Simulation summary

We ran transition-state theory on optB88-vdW//r2SCAN+rVV10 (no better than guessing on published processes) on the initial uptake of SiHCl3 with no inhibitor on unpassivated Ge(100) with a p(2×2) asymmetric-dimer structure compared to a-SiO2 with 4.1 OH sites per square nanometer (precursor at 10 Pa) (remark: r2SCAN+rVV10 missed its lab check on sticking probabilities; first steps on ideal surfaces, not a film's selectivity; one patch of a glass that a learned potential made; the limits are for a further step that takes 1 s or no time; the slab has a lower form; this approach missed its lab check on selectivity) and found that its lower limit of log₁₀[r_uptake(bare Ge)/r_uptake(SiO2)] at 400 °C is 1.1, its lower limit of log₁₀[r_uptake(bare Ge)/r_uptake(SiO2)] at 500 °C is -0.4, its lower limit of log₁₀[r_uptake(bare Ge)/r_uptake(SiO2)] at 600 °C is -1.5, its upper-bound log10 relative uptake rate on clean, unpassivated Ge with respect to SiO2 at 400 °C is 2.6, its upper-bound log10 relative uptake rate on clean, unpassivated Ge with respect to SiO2 at 500 °C is 2.5 and its upper-bound log10 relative uptake rate on clean, unpassivated Ge with respect to SiO2 at 600 °C is 2.4.